Calculated properties

| Crystal | System | Theory | Result |
|---|---|---|---|
| second intermediate in the aqueous cleavage of the Si-H bond of Si-H at a corner of a ten-atom cage cut from silicon and capped with H, as on a (111) face (a cluster model of silicon) by F⁻ | 3 further explicit waters, etchant at 1 mol/L, associative path; at this point: with the bond broken and a new group on the center | B3LYP-D4/C-PCM | Si-H bond distance (bond to the leaving group) 3.132 Å; new Si–F bond length 1.658 Å; angle θ between the newly formed bond and the bond to the leaving group (LG) 112 deg |
| second transition state in the aqueous cleavage of the Si-H bond of Si(SiH3)3-H (a cluster model of silicon) by water (helped by HF) | 3 further explicit waters, etchant at 1 mol/L, associative path; at this point: Si-H breaks and H transfer | B3LYP-D4/C-PCM | Si-H bond distance (bond to the leaving group) 1.779 Å; magnitude of the imaginary wavenumber 412 cm^-1 |
| the gas-phase ligand exchange SiH3N(CH3)2 + BH3 → SiH4 + BH2N(CH3)2 | - | ωB97X-D3(BJ) | new Si–H bond length in the first product 1.48 Å; Si-H Mayer BO (bond formed, product 1) 0.96; q_Si (Hirshfeld, product 1) 0.29 e; r_B–N (new bond in product 2) 1.39 Å; MBO of the newly formed B–N bond in product 2 1.45; B Hirshfeld charge (product 2) 0.10 e |
| Si(GeH3)(OH)2-H dissolved in H2O | dash indicates the target bond, before onset of attack | B3LYP-D4/C-PCM | Si-H bond distance (bond to the leaving group) 1.477 Å |
| first transition state in the aqueous cleavage of the Si-H bond of Si(AsH2)(SiH3)(OH)-H (a cluster model of silicon with arsenic) by OH⁻ | 3 further explicit waters, etchant at 1 mol/L, associative path; at this point: Si-O forms | B3LYP-D4/C-PCM | Si-H bond distance (bond to the leaving group) 1.510 Å; magnitude of the imaginary wavenumber 139 cm^-1; forming Si–O bond distance 2.414 Å; angle θ between the incipient bond and the bond to the leaving group (LG) 176 deg |
| gas-phase reaction Si(CH3)3(NHSi(CH3)3) + SiH(NH2)3 → SiH(CH3)3 + Si(CH3)3(NHSi(NH2)3) | second reactant: a molecular model of a hydride on nitride; surface modeled: silicon nitride | ωB97X-D3(BJ) | new Si–H bond length in the first product 1.49 Å; Si-H Mayer BO (bond formed, product 1) 0.94; q_Si (Hirshfeld, product 1) 0.36 e; r_Si–N (new bond in product 2) 1.72 Å; MBO of the newly formed Si–N bond in product 2 1.11; Hirshfeld charge of the reaction-site Si atom in the second product 0.47 e |
| second transition state in the aqueous oxidation of the Si-H bond of Si(OSiH3)(SiH3)2-H (a cluster model of silicon's native oxide) by HO2⁻ | 3 further explicit waters, etchant at 1 mol/L, multistep oxidation; at this point: H-O forms, Si-H breaks and O-O breaks | B3LYP-D4/C-PCM | Si-H bond distance (bond to the leaving group) 1.639 Å; magnitude of the imaginary wavenumber 646 cm^-1 |
| gaseous SiH3F | - | PBE0-D3(BJ) | Si-H internuclear separation (center-ligand) 1.481 Å; Si-F internuclear separation (center-ligand) 1.601 Å; IAO net atomic charge on the central silicon atom 1.01 e; central-atom Si charge from Bader charge analysis 2.88 e |